Simulation summary

Pm-3m ThTe(110) on Pnma Nb2C(011)
functional: r2SCAN+rVV10
work of separation per unit area: 2.16 J m⁻²
d_min (film–substrate): 2.48 Å
CPD: -1.27 eV

largely disordered PtTi/a-HfSiO4, with 4.5 interfacial O atoms per nm²
functional: r2SCAN
remark: a learned potential made the glass; this method failed its lab check
effective work function: 4.487 eV

Cu3Au(111)–Ta2O5(100) interface
functional: r2SCAN+rVV10
vertical distance across the interface: 2.21 Å

crystalline MoNbC2/a-HfO2, with 2 interfacial O atoms per nm²
functional: r2SCAN
remark: a learned potential made the glass
vacuum work function of the electrode cleaved from the insulator: 5.511 eV
rigid work of separation: 2.820 J m⁻²